{"formula": "CdZn2Te3", "sg": "P3m1", "case": "neutral antisite Zn on the Cd sublattice, 24-atom supercell", "xc": "r2SCAN", "average outward displacement of the defect's nearest neighbors [angstrom]": -0.136, "maximum atomic displacement in the host lattice [angstrom]": 0.174}
{"formula": "BiSbSeTe2", "sg": "P1", "case": "neutral antisite Te on the Bi sublattice (next to 1 Se and 5 Te), 30-atom supercell", "xc": "PBE+D3(BJ)", "average outward displacement of the defect's nearest neighbors [angstrom]": -0.006, "maximum atomic displacement in the host lattice [angstrom]": 0.098}
{"formula": "ScInYGaN4", "sg": "P2/m", "case": "neutral antisite In on the Sc sublattice, 32-atom supercell", "xc": "PBEsol", "average outward displacement of the defect's nearest neighbors [angstrom]": 0.049, "maximum atomic displacement in the host lattice [angstrom]": 0.131}
{"formula": "AgCoAl", "sg": "I4mm", "case": "neutral Al vacancy, 27-atom cell", "xc": "PBEsol", "average outward displacement of the defect's nearest neighbors [angstrom]": -0.351, "maximum atomic displacement in the host lattice [angstrom]": 0.372}
{"formula": "CdZn5Te6", "sg": "P1", "case": "neutral Te vacancy defect (site 5 of 6), 24-atom supercell", "xc": "r2SCAN", "average outward displacement of the defect's nearest neighbors [angstrom]": -0.124, "maximum atomic displacement in the host lattice [angstrom]": 1.115}
{"formula": "In2GaAlS6", "sg": "R3", "case": "neutral Al-on-In antisite (site 2 of 2), 30-atom cell", "xc": "PBEsol", "average outward displacement of the defect's nearest neighbors [angstrom]": -0.139, "maximum atomic displacement in the host lattice [angstrom]": 0.178}
{"formula": "ZrTaC2", "sg": "R-3m", "case": "neutral Zr vacancy defect, 28-atom supercell", "xc": "PBEsol", "average outward displacement of the defect's nearest neighbors [angstrom]": 0.053, "maximum atomic displacement in the host lattice [angstrom]": 0.078}
{"formula": "TaNb2N3", "sg": "P-6m2", "case": "neutral N vacancy (next to 3 Nb and 3 Ta), 24-atom cell", "xc": "PBE", "average outward displacement of the defect's nearest neighbors [angstrom]": 0.013, "maximum atomic displacement in the host lattice [angstrom]": 0.015}
{"formula": "ordered Hf0.5Zr0.25Ti0.25S2", "sg": "P2/m", "case": "neutral Hf vacancy defect (site 2 of 2), 24-atom supercell", "xc": "PBE+D3(BJ)", "average outward displacement of the defect's nearest neighbors [angstrom]": -0.023, "maximum atomic displacement in the host lattice [angstrom]": 0.045}
{"formula": "GaAlBAs3", "sg": "P3m1", "case": "neutral antisite Al on the Ga sublattice, 24-atom supercell", "xc": "r2SCAN", "average outward displacement of the defect's nearest neighbors [angstrom]": 0.002, "maximum atomic displacement in the host lattice [angstrom]": 0.005}
{"formula": "ordered Ga0.75Al0.25N", "sg": "Cmm2", "case": "neutral antisite Ga on the Al sublattice, biaxial ε_∥ = +1% on (110), 32 atoms/cell", "xc": "LDA", "average outward displacement of the defect's nearest neighbors [angstrom]": 0.045, "maximum atomic displacement in the host lattice [angstrom]": 0.046}
{"formula": "fluorite-type CoSi2", "case": "neutral antisite Co on the Si sublattice, 24-atom supercell", "xc": "LDA", "average outward displacement of the defect's nearest neighbors [angstrom]": -0.017, "maximum atomic displacement in the host lattice [angstrom]": 0.017}